DFT (PBEsol) predicts that Ta substituting for Ga in zinc-blende GaSb (F-43m) (12.5% Ta) (remark: doubtful: the moment doesn't fit the electron count, so bands are partly filled on this k-mesh) has a net spin moment of the cell of 1.718 μB and a largest spin moment on one atom of 0.860 μB.